DFT results

pristine ruthenium (0001) substrate, Si atom (bonded to 2 C and 2 Cl) of intact adsorbed SiMe2Cl2, surface coverage 0.99 nm⁻² by RPBE ΔSCF on r2SCAN+rVV10 geometries (remark: not checked against measurements; at best metastable, as a reacted form is lower) => core-level Si 2p3/2 binding-energy shift (relative to Si bonded to 2 C and 2 Cl in gaseous SiMe2Cl2, after adding the adsorbate-free surface's work function) -0.90 eV
fluorinated (001)-oriented m-HfO2 slab with 7.6 bridge-bonded F atoms per nm², Si atom (in C6H15O3Si; bonded to 3 O, and to O of the surface) of reacted Si(OEt)4 (split into C6H15O3Si (on Hf and O) and C2H5O (on Hf)), surface coverage 0.95 nm⁻² by r2SCAN ΔSCF on r2SCAN+rVV10 geometries (remark: not checked against measurements; one of several forms of this termination; the surface is metastable, as it has a lower form; other products may be lower) => core-level Si 2p3/2 binding-energy shift (relative to Si bonded to 4 O in gaseous Si(OEt)4) 0.90 eV, initial-state part of the Si 2p3/2 shift (relative to Si bonded to 4 O in gaseous Si(OEt)4) 1.97 eV, final-state (screening) part of the Si 2p3/2 shift (relative to Si bonded to 4 O in gaseous Si(OEt)4) -1.07 eV